{"compound": "amorphous In-Ga-Zn oxide (In:Ga:Zn = 5:1:6)", "system": "12 non-hydroxyl O atoms (those within 4 Å of the defect) at interstitial H (charge +1; as a hydroxyl; nearest metals In at 2.6 Å, Zn at 2.7 Å, In at 2.8 Å, In at 2.8 Å and Ga at 2.9 Å)", "method": "r²SCAN", "remark": "not checked against measurements; a learned potential made the glass; without the cell's charged background, about 0.2 eV higher per unit of positive charge", "mean initial-state O 1s binding-energy shift (relative to the same atoms without the defect) [eV]": 0.05}